r2SCAN run on (110) chalcopyrite AgInSe₂ surface, 6.6 Å thick finished: ionization potential = 5.9 eV
PBE+D3(BJ) run on trigonal MoSeTe (space group P3̄m1, No. 164), two-dimensional crystal, layer count 4 finished: ionization potential = 4.1 eV